TiTaPdAl₃ in Amm2 was studied in HSE06, where its formation energy equals -0.56 eV/atom.